Simulation summary

* Y2Se (P-3m1): r²SCAN+rVV10 volume-normalized absorption cross section of a small nanosphere in water (400–700 nm) 20 μm²/μm³, volume-normalized absorption cross section of a small nanosphere in water (700–1350 nm) 8.6 μm²/μm³
* Ba2BePuS5 (Cmc21): r²SCAN+rVV10 energy above hull (E_hull) 45 meV per atom, cohesion energy 5.00 eV atom⁻¹, volumetric mass density 5.02 g/cm^3, spin-orbit-corrected formation energy per atom -1.964 eV atom⁻¹
* MoRh4Ir (Cmmm): r2SCAN CIELAB lightness L* 89, a* (CIELAB colour) 0.00, CIELAB b* 2, CIELAB chroma C* 2
* Cr2Se2BrCl (Pmm2): r²SCAN+rVV10 electron occupation of the 3p subshell per chlorine atom 5.4, centroid of the occupied Cl 3p PDOS (E_VBM = 0) -3.37 eV
* SrEuCl4 (P4/mmm): r²SCAN+rVV10 energy above hull (E_hull) 17 meV per atom, cohesion energy 4.47 eV atom⁻¹, volumetric mass density 3.82 g/cm^3
* Co3Ni2Ir2 (C2/m): r2SCAN electron occupation of the 3d subshell per cobalt atom 7.7, occupied Co 3d band centre relative to EF -2.90 eV, electron occupation of the 3d subshell per nickel atom 8.8, occupied Ni 3d band centre relative to EF -2.33 eV, electron occupation of the 5d subshell per iridium atom 8.0, occupied Ir 5d band centre relative to EF -3.70 eV
* K2VAs2 (Ibam): r²SCAN+rVV10 magnetic moment per atom 0.00 Bohr magnetons per atom
* YPtSn (P-62m): r2SCAN electron occupation of the 5p subshell per tin atom 2.9, occupied Sn 5p band centre relative to EF -3.27 eV